Computed values

| formula | space group | case | theory | remark | result | measured |
|---|---|---|---|---|---|---|
| ordered MgS0.5Te0.5 | P3m1, no. 156 | - | DFT (PBEsol) | - | atomic volume 27.5 Å3/atom | - |
| TiSeTe | R3m | - | PBE+D3(BJ) | - | D_calc 5.962 g/cm3; average distance from each atom to its closest neighbor 2.625 angstrom; unit-cell edge length a 3.549 angstrom; mean Ti-site bond distance (CN = 6) 2.667 angstrom | TiSeTe (CdI2 type, P-3m1): density = 5.79 g/cm³ (X-ray diffraction) |
| SnGeSi2O8 | Cmm2 | +1.2% uniaxial strain along [100] | RPBE+D3 | - | calculated lowest direct band-gap energy E_dir 2.473 eV | - |
| Hf3TiO8 | I-42m | -2.4% uniaxial strain along [110] | r2SCAN meta-GGA | - | unit-cell edge length a 4.996 angstrom; c lattice constant 10.36 angstrom; D_calc 9.143 g/cm3; average distance from each atom to its closest neighbor 1.968 angstrom; smallest first-neighbour distance of oxygen 1.840 angstrom; largest O–ligand distance in the first coordination shell 2.242 angstrom | - |
| hafnium tantalum niobium carbide (Hf2TaNbC4) | Cmmm, no. 65 | - | DFT (PBE) | - | density of states within about 0.4 eV of the Fermi energy 0.287 states/eV per atom; energy relative to the P2/m ordering 20.80 meV atom⁻¹ | - |
| mercury chromium sulfide (HgCr2S4) | Fd-3m, no. 227 | -3% [001] uniaxial strain | DFT (PBEsol) | - | atomic volume 18.6 Å3/atom | - |
| lanthanum bismuth aluminum oxide (LaBiAl2O6) | P4_2/mcm, no. 132 | at p = 4 GPa | HSEsol | doubtful: the step to a band edge, which was taken from another method's bands, may not hold here | calculated lowest direct band-gap energy E_dir 4.331 eV | - |
| magnesium tin telluride (Mg2SnTe3) | Immm, no. 71 | - | DFT (PBEsol) | - | frequency of the lowest Γ-point optical mode (negative values denote imaginary frequencies) 54.84 1/cm | - |
| Ag6CSe | P-6m2, no. 187 | at p = 12 GPa | DFT (PBE) | - | density of states within about 0.2 eV of the Fermi energy 0.257 states/eV per atom | - |
| ordered Sc0.5In0.5N | Pmn2_1, no. 31 | +2.4% [001] uniaxial strain | MACE-MPA-0 (machine-learned potential) | - | E_strained − E_unstrained 2.359 meV atom⁻¹; uniaxial normal stress (compression negative) 2.124 GPa | - |
| tungsten nitride (WN2) | P-6m2, no. 187 | +2% [1-100] uniaxial strain | DFT (PBE) | - | frequency of the lowest Γ-point optical mode (negative values denote imaginary frequencies) 543.0 1/cm; ⟨ε_∞⟩ 13.96; long-wavelength refractive index n_∞ averaged over polarisation directions 3.737 | - |
| AlBN2 | P-4m2, no. 115 | +1% (100) biaxial strain | r2SCAN meta-GGA | - | calculated bandgap 3.60 eV | - |
| niobium tungsten molybdenum sulfide (NbWMoS6) | Cm, no. 8 | - | PBE+D3(BJ) | - | atomic volume 17.5 Å3/atom | - |
| ordered Ge0.875Si0.125 | Pmm2, no. 25 | +3% (100) biaxial strain | DFT (PBEsol) | - | largest Si–ligand distance in the first coordination shell 2.464 angstrom; perpendicular strain ε_⊥ along the (100) normal -1.359 % | - |
| vanadium iridium silicide (VIrSi2) | Pmc2_1, no. 26 | - | r2SCAN meta-GGA | - | density of states within about 0.2 eV of the Fermi energy 0.411 states/eV per atom | - |
| Cd3SeTe2 | Imm2, no. 44 | +2.25% biaxial (001) strain at constant perpendicular cell length | DFT (PBE) | - | hole effective mass (harmonic mean over directions) 0.095 m0; E_strained − E_unstrained 8.632 meV atom⁻¹; ⟨σ_∥⟩ (tension positive) 1.713 GPa | - |